{"formula": "CaRh₄P₃", "sg": "P4/mmm", "xc": "r²SCAN", "rigidity modulus [GPa]": 87.6, "tensile modulus [GPa]": 224, "Poisson's ratio": 0.28, "density ρ [g/cm³]": 7.56, "B [GPa]": 166, "universal anisotropy index (5G_V/G_R + K_V/K_R − 6)": 0.48}
{"formula": "YInS₃", "sg": "R-3", "xc": "r²SCAN", "rigidity modulus [GPa]": 26.8, "tensile modulus [GPa]": 72.2, "Poisson's ratio": 0.35, "density ρ [g/cm³]": 4.18, "B [GPa]": 78.8, "universal anisotropy index (5G_V/G_R + K_V/K_R − 6)": 0.64}